ordered Hf₀.₈Zr₀.₂ [R3̄m, #166] | r²SCAN (remark: metallic, and in good metals electrons carry most of the heat) | B/G 2.25 | longitudinal sound velocity 3.68 km/s | transverse elastic wave velocity v_t 1.95 km/s | mean sound velocity v_m 2.17 km/s | Debye temperature θ_D 229 K | κ_ph,min 0.53 W/(m·K)
zinc metavanadate (ZnV₂O₆) [P1̄, #2] | r²SCAN | electron effective mass 3.50 m₀
Ca₂GaGe [Amm2, #38] | r²SCAN | single-crystal elastic constant C44 28.9 GPa | single-crystal elastic constant C55 40.5 GPa | single-crystal elastic constant C66 45.6 GPa
CmOI [P4/nmm] | r2SCAN+rVV10 shifted to the HSE06 gap | refractive index at 589 nm (E ⊥ c) 2.30 | refractive index n_c at 589 nm 2.18
Rb2YGaBr6 [P21/c] | r2SCAN+rVV10 | electron effective mass 0.96 m₀
Sr₂FeO₃F [P4/nmm, #129] | r2SCAN+U shifted to the HSE06 gap | refractive index in the long-wavelength limit 1.89 | optical dielectric constant 3.58 | real part of the complex refractive index at 589 nm 1.94 | long-wavelength refractive-index anisotropy 0.068 | birefringence at a wavelength of 589 nm 0.089 | reciprocal dispersive power 23
ordered Ge₀.₄₃₇₅Si₀.₅₆₂₅ [P1, #1] | r2SCAN shifted to the HSE06 gap | refractive index in the long-wavelength limit 3.50 | optical dielectric constant 12.2 | real part of the complex refractive index at 589 nm 4.10 | long-wavelength refractive-index anisotropy 0.007 | birefringence at a wavelength of 589 nm 0.033 | direct optical absorption onset E_onset at 1 μm⁻¹ 2.35 eV
ScNi₇ [Fm3̄m, #225] | r²SCAN | interband contribution to ε_2 at 0.5 eV 89 | interband contribution to ε_2 at 0.75 eV 54 | interband contribution to ε_2 at 1 eV 52 | interband contribution to ε_2 at 1.25 eV 33 | interband contribution to ε_2 at 1.5 eV 27 | interband contribution to ε_2 at 2 eV 20
Hf₆Ga₂Al [P6̄2m, #189] | r²SCAN | interband contribution to ε_2 at 3 eV 11 | interband contribution to ε_2 at 5 eV 11
Cs₂AgSc₃F₁₂ [R3̄m, #166] | HSE | calculated band gap E_g 5.52 eV
Sr₂Ag₄BiSb₃ [P4̄m2, #115] | r2SCAN+rVV10 | single-crystal elastic constant C11 80.5 GPa | single-crystal elastic constant C12 52.9 GPa | single-crystal elastic constant C13 43.8 GPa | single-crystal elastic constant C33 94.8 GPa | single-crystal elastic constant C44 19.6 GPa | single-crystal elastic constant C66 21.6 GPa
Sc₂MnCuC [P4/mmm, #123] | r²SCAN | L* 70 | a* coordinate in CIELAB color space 0.00 | b* value -1 | C*_ab 1